{"formula": "gas-phase dissociative ionization e⁻ + CuCl(CNMe) → Cu(CNMe)⁺ + Cl + 2 e⁻", "case": "CNMe: methyl isocyanide", "xc": "ωB97M-V//ωB97X-D3(BJ)", "remark": "not checked against measurements", "thermochemical threshold energy at 0 K [eV]": 10.60}
{"formula": "MoCl₃Br⁺ + Br + 2e⁻ channel in electron ionization of gaseous MoCl₃Br₂", "xc": "r2SCAN-D4//ωB97X-D3(BJ)", "remark": "not checked against measurements", "thermochemical threshold energy at 0 K [eV]": 9.97}
{"formula": "dissociative electron capture by gaseous SOCl to give SCl + O⁻", "xc": "r2SCAN-D4//ωB97X-D3(BJ)", "remark": "not checked against measurements", "thermochemical threshold energy at 0 K [eV]": 3.54}
{"formula": "the gas-phase dissociative electron attachment e⁻ + WO2H → W(O)H⁻ + O", "xc": "B2GP-PLYP-D3(BJ)//ωB97X-D3(BJ)", "remark": "not checked against measurements; spin-contaminated", "thermochemical threshold energy at 0 K [eV]": 6.19}
{"formula": "gas-phase dissociative electron attachment e⁻ + ZnEt(SH) → Zn(SH) + C2H5⁻", "xc": "PBE0-D3(BJ)//ωB97X-D3(BJ)", "remark": "not checked against measurements", "thermochemical threshold energy at 0 K [eV]": 3.13}
{"formula": "gas-phase dissociative ionization e⁻ + MoCp(CO) → MoCp + CO⁺ + 2 e⁻", "xc": "ωB97M-V//ωB97X-D3(BJ)", "remark": "not checked against measurements; a ground state's spin is unsure", "thermochemical threshold energy at 0 K [eV]": 16.25}
{"formula": "gas-phase dissociative ionization e⁻ + Hacnac → acnac + H⁺ + 2 e⁻", "case": "parent molecule: 4-methylamino-3-penten-2-one, acnac: the neutral radical of the 4-methylamino-3-penten-2-onato ligand", "xc": "PBE0-D3(BJ)//ωB97X-D3(BJ)", "thermochemical threshold energy at 0 K [eV]": 17.64}
{"formula": "gas-phase ion-pair formation e⁻ + BMe(OH)2 → B(OH)2⁺ + CH3⁻ + e⁻", "xc": "PBE0-D3(BJ)//ωB97X-D3(BJ)", "remark": "not checked against measurements", "thermochemical threshold energy at 0 K [eV]": 11.30}
{"formula": "F⁻ loss from gaseous HfF₄(py) upon electron attachment to leave HfF₃(py)", "case": "py: pyridine", "xc": "ωB97M-V//ωB97X-D3(BJ)", "remark": "not checked against measurements", "thermochemical threshold energy at 0 K [eV]": 3.33}
{"formula": "the gas-phase ion-pair formation e⁻ + SO2F2 → SO2F⁺ + F⁻ + e⁻", "xc": "ωB97M-V//ωB97X-D3(BJ)", "remark": "not checked against measurements", "thermochemical threshold energy at 0 K [eV]": 11.81}
{"formula": "gas-phase ion-pair formation e⁻ + TiCpH2 → TiH2⁺ (rearranged) + Cp⁻ + e⁻", "xc": "r2SCAN-D4//ωB97X-D3(BJ)", "remark": "not checked against measurements", "thermochemical threshold energy at 0 K [eV]": 9.23}
{"formula": "ionizing electron–Sb(SiH₃)₂ collision producing Sb(SiH₃) + SiH₃⁺ + 2e in the gas phase", "xc": "PBE0-D3(BJ)//ωB97X-D3(BJ)", "remark": "not checked against measurements", "thermochemical threshold energy at 0 K [eV]": 10.59}
{"formula": "gas-phase dissociative ionization e⁻ + MoCl4(NCMe)2 → MoCl3(NCMe)2 + Cl⁺ + 2 e⁻", "case": "NCMe: acetonitrile", "xc": "r2SCAN-D4//ωB97X-D3(BJ)", "remark": "not checked against measurements", "thermochemical threshold energy at 0 K [eV]": 16.11}
{"formula": "the gas-phase dissociative electron attachment e⁻ + CoCp(CO)(NH3) → Co(CO)(NH3) + Cp⁻", "xc": "r2SCAN-D4//ωB97X-D3(BJ)", "remark": "not checked against measurements; the double hybrid and the other functionals disagree; a ground state's spin is unsure", "thermochemical threshold energy at 0 K [eV]": 1.02}
{"formula": "gas-phase dissociative ionization e⁻ + Zn(OH)(acac) → Zn(acac) + OH⁺ + 2 e⁻", "case": "acac: acetylacetonato", "xc": "r2SCAN-D4//ωB97X-D3(BJ)", "remark": "not checked against measurements", "thermochemical threshold energy at 0 K [eV]": 17.07}
{"formula": "the gas-phase ion-pair formation e⁻ + SnMe2(OMe) → SnMe(OMe)⁺ + CH3⁻ + e⁻", "xc": "r2SCAN-D4//ωB97X-D3(BJ)", "remark": "not checked against measurements", "thermochemical threshold energy at 0 K [eV]": 9.20}
{"formula": "gas-phase DI process e⁻ + Rh(C₂H₄)(CO) → 2e⁻ + Rh(C₂H₄)⁺ + CO", "xc": "r2SCAN-D4//ωB97X-D3(BJ)", "remark": "not checked against measurements", "thermochemical threshold energy at 0 K [eV]": 9.29}
{"formula": "gas-phase DEA pathway from CF₃CF₂CHF₂ to the fragment anion CF₃⁻ and its neutral counterpart CHF₂CF₂", "case": "parent molecule: 1,1,1,2,2,3,3-heptafluoropropane", "xc": "B2GP-PLYP-D3(BJ)//ωB97X-D3(BJ)", "remark": "not checked against measurements", "thermochemical threshold energy at 0 K [eV]": 2.20}
{"formula": "the gas-phase dissociative ionization e⁻ + B(CF3)Cl2 → B(CF3)Cl + Cl⁺ + 2 e⁻", "xc": "PBE0-D3(BJ)//ωB97X-D3(BJ)", "remark": "not checked against measurements", "thermochemical threshold energy at 0 K [eV]": 18.15}
{"formula": "SiBr₂⁺ + F + 2e⁻ channel in electron ionization of gaseous SiFBr₂", "xc": "B2GP-PLYP-D3(BJ)//ωB97X-D3(BJ)", "remark": "not checked against measurements", "thermochemical threshold energy at 0 K [eV]": 13.79}
{"formula": "the gas-phase dissociative electron attachment e⁻ + GaHMeCl → GaHMe⁻ + Cl", "xc": "B2GP-PLYP-D3(BJ)//ωB97X-D3(BJ)", "remark": "not checked against measurements", "thermochemical threshold energy at 0 K [eV]": 3.68}
{"formula": "MoOCl(NH₂)⁺ + O + 2e⁻ channel in electron ionization of gaseous MoO₂Cl(NH₂)", "xc": "r2SCAN-D4//ωB97X-D3(BJ)", "remark": "not checked against measurements", "thermochemical threshold energy at 0 K [eV]": 14.63}
{"formula": "CF₂Cl⁺ + I + 2e⁻ channel in electron ionization of gaseous CF₂ClI", "xc": "B2GP-PLYP-D3(BJ)//ωB97X-D3(BJ)", "remark": "this method's mean absolute error is over its lab check's limit", "thermochemical threshold energy at 0 K [eV]": 10.50}
{"formula": "gas-phase dissociative ionization e⁻ + SiI(NMe2)2 → SiI(NMe2)⁺ + NMe2 + 2 e⁻", "xc": "B2GP-PLYP-D3(BJ)//ωB97X-D3(BJ)", "remark": "not checked against measurements", "thermochemical threshold energy at 0 K [eV]": 10.17}
{"formula": "the gas-phase dissociative electron attachment e⁻ + TiCpH3 → TiCpH2⁻ + H", "xc": "ωB97M-V//ωB97X-D3(BJ)", "remark": "not checked against measurements; unsure, as CCSD(T) disagrees", "thermochemical threshold energy at 0 K [eV]": 1.30}
{"formula": "the gas-phase dissociative electron attachment e⁻ + WF(NH2) → W(NH2)⁻ + F", "xc": "r2SCAN-D4//ωB97X-D3(BJ)", "remark": "not checked against measurements; a ground state's spin is unsure", "thermochemical threshold energy at 0 K [eV]": 5.43}
{"formula": "the gas-phase ion-pair formation e⁻ + MgCl(OtBu) → Mg(OtBu)⁺ (rearranged) + Cl⁻ + e⁻", "xc": "r2SCAN-D4//ωB97X-D3(BJ)", "remark": "not checked against measurements", "thermochemical threshold energy at 0 K [eV]": 8.24}
{"formula": "the gas-phase ion-pair formation e⁻ + W(CO)4(CNMe) → W(CO)4⁺ + CNMe⁻ (as loosely held pieces) + e⁻", "case": "CNMe: methyl isocyanide", "xc": "PBE0-D3(BJ)//ωB97X-D3(BJ)", "remark": "not checked against measurements", "thermochemical threshold energy at 0 K [eV]": 10.79}
{"formula": "the gas-phase dissociative electron attachment e⁻ + ZrH2Cl2 → ZrHCl2⁻ + H", "xc": "r2SCAN-D4//ωB97X-D3(BJ)", "remark": "not checked against measurements; a ground state's spin is unsure", "thermochemical threshold energy at 0 K [eV]": 1.59}
{"formula": "the gas-phase dissociative electron attachment e⁻ + HfH3Cl → HfH3 + Cl⁻", "xc": "r2SCAN-D4//ωB97X-D3(BJ)", "remark": "not checked against measurements", "thermochemical threshold energy at 0 K [eV]": 2.04}
{"formula": "gas-phase dissociative ionization e⁻ + SiMe2(OH) → SiMe(OH)⁺ + CH3 + 2 e⁻", "xc": "ωB97M-V//ωB97X-D3(BJ)", "remark": "not checked against measurements", "thermochemical threshold energy at 0 K [eV]": 10.27}
{"formula": "gas-phase ion-pair formation e⁻ + In(C5Me5)Me2 → In(C5Me5)Me⁺ + CH3⁻ + e⁻", "xc": "PBE0-D3(BJ)//ωB97X-D3(BJ)", "remark": "not checked against measurements", "thermochemical threshold energy at 0 K [eV]": 7.81}